compound  symmetry  theory  abs(CQ) for I [MHz]  highest I NQR frequency [MHz]  Vzz at the Cl nucleus [×10²¹ V/m²]  ηQ(Cl)  abs(CQ) for Cl [MHz]  highest Cl NQR frequency [MHz]
C6H4ClIO2S  P21/c  r2SCAN+rVV10  1976  590  33.0  0.11  65.1  32.6